Calculated properties

HSE06 run on zinc-blende GaP [F-43m], vacancy of Ga next to interstitial H, charge -1, spin 1/2, about Cs symmetry finished: summed spin population Σρ(Ga) = 0.07 electrons, summed spin population Σρ(H) = 0.02 electrons, summed spin population Σρ(P) = 0.91 electrons
r2SCAN on HSE06 geometries run on β-Ga2O3 [C2/m], Ti on Ga's site next to interstitial O, charge 0, spin 1/2, on the Ga site with 6 O at a mean 2.00 Å, about C1 symmetry (remark: this charge is never the stable one) finished: summed spin population Σρ(Ga) = -0.01 electrons, summed spin population Σρ(O) = 1.04 electrons, summed spin population Σρ(Ti) = -0.02 electrons
PBEsol on HSE06 geometries run on hexagonal gallium mononitride, point defect Ru_Ga, charge 0, spin 1/2, about Cs symmetry finished: summed spin population Σρ(Ga) = 0.11 electrons, summed spin population Σρ(N) = 0.29 electrons, summed spin population Σρ(Ru) = 0.60 electrons
r2SCAN on HSE06 geometries run on bixbyite indium sesquioxide [Ia-3], Ga_In-Mo_In pair, charge +2, spin 1/2, on the In site with 6 O at a mean 2.19 Å and the In site with 6 O at a mean 2.19 Å, about C1 symmetry finished: summed spin population Σρ(Ga) = 0.00 electrons, summed spin population Σρ(In) = 0.04 electrons, summed spin population Σρ(Mo) = 0.80 electrons, summed spin population Σρ(O) = 0.16 electrons
DD-PBE0 on HSE06 geometries run on rutile tin(IV) oxide, Ga_Sn-H_i pair, charge +1, spin 1/2, about C1 symmetry finished: summed spin population Σρ(Ga) = -0.01 electrons, summed spin population Σρ(H) = 0.00 electrons, summed spin population Σρ(O) = 1.02 electrons, summed spin population Σρ(Sn) = -0.01 electrons
r2SCAN on HSE06 geometries run on argutite (germanium oxide), Ga_Ge-Si_Ge pair, charge +1, spin 1, about Cs symmetry finished: summed spin population Σρ(Ga) = -0.01 electrons, summed spin population Σρ(Ge) = -0.05 electrons, summed spin population Σρ(O) = 2.07 electrons, summed spin population Σρ(Si) = -0.01 electrons